Formula; Symmetry; Functional; Calculated bandgap [eV]
rhombohedral Ni4CaO8; R-3m; revPBE; 0.00